* CHCHCHCHCCH(a) → CHCHCH(a) + CHCCH(a), HfN(100), Hf/N termination: rev-vdW-DF2 C···C distance in the TS, breaking bond 2.22 Å, ν‡ (magnitude of the imaginary frequency, fixed slab) 390 cm-1, net adsorbate charge at the transition state from Bader analysis -2.23 e, ZPE correction to E_a,fwd -0.12 eV
* CHCCHCC* → CHCC* + CHC* on the Al/Ir-terminated IrAl(110) surface with 15.6 preadsorbed Al atoms/nm², 1.02 nm² of surface per periodic cell: rev-vdW-DF2 (remark: the barrier may be too high, as the path starts above the reactants' lowest state; the surface itself rearranges) C···C distance in the TS, breaking bond 2.07 Å, ν‡ (magnitude of the imaginary frequency, fixed slab) 391 cm-1, ZPE correction to E_a,fwd -0.08 eV
* the reaction C2H5* → CH3* + CH2* on Al-terminated Ni2Al3(10-11): rev-vdW-DF2 C···C distance in the TS, breaking bond 2.23 Å, ν‡ (magnitude of the imaginary frequency, fixed slab) 473 cm-1, net adsorbate charge at the transition state from Bader analysis -1.23 e, ZPE correction to E_a,fwd -0.12 eV
* the reaction OC(O)CCO* → CC(O)O* + CO* on Ir(100): rev-vdW-DF2 C···C distance in the TS, breaking bond 1.85 Å, ν‡ (magnitude of the imaginary frequency, fixed slab) 508 cm-1, net adsorbate charge at the transition state from Bader analysis -0.97 e, ZPE correction to E_a,fwd -0.08 eV
* reaction acac* → CH3C(CH)O* + CH3CO* on Al/Cu-terminated η2-CuAl(001) (axes b < c < a), acac: acetylacetonate: rev-vdW-DF2 C···C distance in the TS, breaking bond 2.10 Å, ν‡ (magnitude of the imaginary frequency, fixed slab) 240 cm-1, net adsorbate charge at the transition state from Bader analysis -2.41 e, ZPE correction to E_a,fwd -0.07 eV
* reaction cyclo[CCCHCHCHCH]* → CCHCHCHCHC* on Mo/Si-terminated tetragonal MoSi2(110): rev-vdW-DF2 C···C distance in the TS, breaking bond 2.60 Å, ν‡ (magnitude of the imaginary frequency, fixed slab) 151 cm-1, net adsorbate charge at the transition state from Bader analysis -2.42 e, ZPE correction to E_a,fwd -0.14 eV